{"formula": "Pt3Ga2S2", "sg": "R-3m", "xc": "r2SCAN", "real part of the dielectric function at 633 nm": -2.6, "ε2 at 633 nm": 14}
{"formula": "La5Zn2In5", "sg": "C2/m, no. 12", "xc": "r2SCAN", "real part of the dielectric function at 633 nm": -2.5, "ε2 at 633 nm": 25}
{"formula": "WPt2", "sg": "I4/mmm, no. 139", "xc": "r2SCAN", "real part of the dielectric function at 633 nm": -13, "ε2 at 633 nm": 25}
{"formula": "ordered Mg1.5Hg0.5Pt", "sg": "P4/mmm, no. 123", "xc": "r2SCAN", "real part of the dielectric function at 633 nm": -17, "ε2 at 633 nm": 15}
{"formula": "Ir2ZnAl8", "sg": "C2/m, no. 12", "xc": "r2SCAN", "real part of the dielectric function at 633 nm": 8.5, "ε2 at 633 nm": 25}
{"formula": "Cu2Zn7Ga2", "sg": "C2/m, no. 12", "xc": "r2SCAN", "real part of the dielectric function at 633 nm": -25, "ε2 at 633 nm": 34}
{"formula": "MgCuAu14", "sg": "P4/mmm, no. 123", "xc": "r2SCAN", "real part of the dielectric function at 633 nm": -11, "ε2 at 633 nm": 3.6}
{"formula": "Pt2As", "sg": "P63/mmc", "xc": "r2SCAN", "real part of the dielectric function at 633 nm": -6.3, "ε2 at 633 nm": 23}
{"formula": "VWIrPt", "sg": "Pmmm, no. 47", "xc": "r2SCAN", "real part of the dielectric function at 633 nm": 7.9, "ε2 at 633 nm": 37}
{"formula": "Hf3AlCN", "sg": "P-3m1, no. 164", "xc": "r2SCAN", "real part of the dielectric function at 633 nm": 4.4, "ε2 at 633 nm": 26}
{"formula": "Sc2AgC", "sg": "R-3m, no. 166", "xc": "r2SCAN", "real part of the dielectric function at 633 nm": 3.5, "ε2 at 633 nm": 13}
{"formula": "Mg3NiIn", "sg": "Pmma", "xc": "r2SCAN", "real part of the dielectric function at 633 nm": -12, "ε2 at 633 nm": 24}
{"formula": "NbNi4Ge2", "sg": "P42/mnm", "xc": "r2SCAN", "real part of the dielectric function at 633 nm": -2.3, "ε2 at 633 nm": 19}
{"formula": "ordered Hf0.5Zr0.5Zn", "sg": "Fm-3m, no. 225", "xc": "r2SCAN", "real part of the dielectric function at 633 nm": 7.4, "ε2 at 633 nm": 28}
{"formula": "MgIr2Ge", "sg": "P4/mmm, no. 123", "xc": "r2SCAN", "real part of the dielectric function at 633 nm": 5.3, "ε2 at 633 nm": 17}
{"formula": "PrPtSb", "sg": "P63mc, no. 186", "xc": "r2SCAN", "real part of the dielectric function at 633 nm": 4.2, "ε2 at 633 nm": 18}
{"formula": "PtSbTe4", "sg": "P2/m, no. 10", "xc": "r²SCAN+rVV10", "real part of the dielectric function at 633 nm": -2.8, "ε2 at 633 nm": 32}
{"formula": "SrCa2Ga6", "sg": "P6/mmm, no. 191", "xc": "r2SCAN", "real part of the dielectric function at 633 nm": 0.48, "ε2 at 633 nm": 22}
{"formula": "Sc3Ni2PdGa3", "sg": "P-62m, no. 189", "xc": "r2SCAN", "real part of the dielectric function at 633 nm": 8.5, "ε2 at 633 nm": 23}
{"formula": "Sr3Ni4As4", "sg": "Immm, no. 71", "xc": "r2SCAN", "real part of the dielectric function at 633 nm": 0.11, "ε2 at 633 nm": 9.2}
{"formula": "MgNiSi3", "sg": "Cmmm, no. 65", "xc": "r2SCAN", "real part of the dielectric function at 633 nm": 7.3, "ε2 at 633 nm": 15}
{"formula": "ScCo4P2", "sg": "P42/mnm", "xc": "r2SCAN", "real part of the dielectric function at 633 nm": -3.4, "ε2 at 633 nm": 20}
{"formula": "Pd8AgAs2", "sg": "C2/m", "xc": "r2SCAN", "real part of the dielectric function at 633 nm": -4.1, "ε2 at 633 nm": 18}
{"formula": "Ca2RhIrSi2", "sg": "Ibam, no. 72", "xc": "r2SCAN", "real part of the dielectric function at 633 nm": 1.1, "ε2 at 633 nm": 13}
{"formula": "MgAu6Ge2", "sg": "C2/m, no. 12", "xc": "r2SCAN", "real part of the dielectric function at 633 nm": -11, "ε2 at 633 nm": 18}
{"formula": "NiIn3", "sg": "Pnma", "xc": "r2SCAN", "real part of the dielectric function at 633 nm": -14, "ε2 at 633 nm": 28}
{"formula": "Yb2S3 (ytterbium(III) sulfide)", "sg": "R-3c, no. 167", "xc": "r2SCAN", "real part of the dielectric function at 633 nm": 3.2, "ε2 at 633 nm": 1.3}
{"formula": "K2Cu2MgSe4", "sg": "C2/m", "xc": "r2SCAN", "real part of the dielectric function at 633 nm": 2.9, "ε2 at 633 nm": 0.63}
{"formula": "Y4As3Se", "sg": "I4/mmm", "xc": "r2SCAN", "real part of the dielectric function at 633 nm": 8.2, "ε2 at 633 nm": 5.1}
{"formula": "CaMgIn2", "sg": "Pnma, no. 62", "xc": "r2SCAN", "real part of the dielectric function at 633 nm": -10, "ε2 at 633 nm": 35}
{"formula": "La6ZnGe", "sg": "I4/mmm", "xc": "r2SCAN", "real part of the dielectric function at 633 nm": -9.9, "ε2 at 633 nm": 25}
{"formula": "SmZn12", "sg": "I4/mmm", "xc": "r2SCAN", "real part of the dielectric function at 633 nm": 4.9, "ε2 at 633 nm": 35}